{"compound": "CaRuP", "space_group": "P4/nmm, #129", "method": "DFT-PBEsol", "V/N [Å^3/atom]": 18.3}
{"compound": "La5NS4", "space_group": "I4/mmm, #139", "method": "DFT-PBEsol", "bulk modulus K [GPa]": 91}
{"compound": "Rb2LiAlF6", "space_group": "P-3m1, #164", "system": "(11-20) face, 8.8 Å thin film", "method": "sX-LDA", "IP [eV]": 9.58}
{"compound": "RuCoNi2", "space_group": "R-3m", "system": "(11-20) surface, 7.6 Å film", "method": "DFT-PBEsol", "electronic DOS in a window of about ±0.2 eV centered on the Fermi energy [states/eV per atom]": 1.556, "spin polarization P close to the Fermi level [%]": -37.09, "largest atomic spin magnetic moment [μ_B]": 1.927}